Formula & Symmetry & Case & Method & Remark & Lowest stable charge [e] \\
\hline
tetragonal ZrO$_2$ & - & interstitial iron atom & r2SCAN with HSE06 band edges & a lower state may be missing; a further charge may be stable; a charge may not be stable & -2 \\
Ga7AlAs8 & F-43m & Ir on Ga's site, an ordered alloy, on the 4a site with 4 As neighbours at a mean 2.46 Å & HSE06 & - & -1 \\
rhombohedral LaAlO$_3$ & R$\bar{3}$c, #167 & erbium incorporated on the aluminum sublattice & DD-RSH-CAM & a further charge may be stable & 0.00 \\
Al7BN8 & Cm & Fe on Al's site, an ordered alloy, on the 4b site with 4 N neighbours at a mean 1.90 Å & DD-RSH-CAM & a charge may not be stable; the carriers may be the host's own; this method missed its lab check & -2 \\
ordered Mg$_{0.75}$Cd$_{0.25}$Te & P$\bar{4}$3m, #215 & oxygen incorporated on the tellurium sublattice, chemically ordered alloy & DD-RSH-CAM & - & -2 \\
3R-MoS2 & R3m & Ce on Mo's site & HSE06 & a further charge may be stable; not checked against measurements & -2 \\
cubic SrTiO$_3$ & - & interstitial manganese atom & r2SCAN with HSE06 band edges & a lower state may be missing; a further charge may be stable & 1 \\
ordered Sc$_{0.125}$Al$_{0.875}$N & Cm, #8 & rhenium incorporated on the aluminum sublattice, ordered alloy, Wyckoff position 2a, coordinated by 4 N at an average distance of 1.91 Å & DD-RSH-CAM & a charge may not be stable & -3 \\
ordered AlSb$_{0.5}$As$_{0.5}$ & P$\bar{4}$m2, #115 & bismuth incorporated on the aluminum sublattice, chemically ordered alloy & HSE06 & a further charge may be stable & 0.00 \\
wurtzite BeO & - & interstitial gold atom & DD-RSH-CAM & a lower state may be missing; the carriers may be the host's own; a further charge may be stable; the guest may have taken a host atom's site; this method missed its lab check & -1 \\
2H-MoTe2 & P63/mmc & Ca on Mo's site & HSE06 & a charge may not be stable; a lower state may be missing & -3 \\
1T-HfS$_2$ & - & boron incorporated on the sulfur sublattice & HSE06 & a charge may not be stable; a further charge may be stable & -2 \\
hexagonal La$_2$O$_3$ & - & silver incorporated on the lanthanum sublattice & DD-RSH-CAM & a further charge may be stable; a lower state may be missing & -4 \\
B-Nb2O5 & C2/c & interstitial W & DD-RSH-CAM & a lower state may be missing; a further charge may be stable; this method missed its lab check & 0.00 \\